Computed values

- BaSr2MgAg2 (I4mm): GGA-PBEsol bulk modulus K 26 GPa
- BaCrNiAs2 (I-4m2), at 12 GPa: vdW-DF-cx magnetic moment per atom 0.4 μ_B/atom
- BeZnPbTe3 (Cc, #9), on the lattice of BeZnCdTe3: DD-RSH-CAM+SOC calculated band-gap energy 0.8 eV
- Ca2HfSnO6 (C2/m, #12): GGA-PBEsol heat of formation -2.9 eV atom⁻¹